Calculated properties

r2SCAN+rVV10 predicts that CeAg2Cl8 (C2/c, no. 15) has a formation energy from the elements of -1.3 eV per atom.
DFT (r2SCAN) gives MgSn3 (Pm-3m) a reflectance at 450 nm of 80 %, a reflectance at 550 nm of 80 %, a reflectance at 633 nm of 89 % and a reflectance at 650 nm of 90 %.